Simulation summary

At the PET-OMat-S (machine-learned potential) level, the (100) surface of Co2Ge3O8 (C2/m) (14.3 Å film) shows a surface energy per unit area of 0.47 J/m2.